Ag4 Al3 Co1 [R3m], neutral Al-on-Ag antisite defect (site 1 of 4), 32-atom cell | DFT (PBEsol) | average outward relaxation of the first-neighbor shell around the defect: 0.008 Å | maximum displacement of a host atom from its unrelaxed position: 0.025 Å
C5 Ta2 W1 Zr2 [C2/m], neutral vacancy on the Zr sublattice, 30-atom cell | DFT (r2SCAN) | average outward relaxation of the first-neighbor shell around the defect: 0.046 Å | maximum displacement of a host atom from its unrelaxed position: 0.159 Å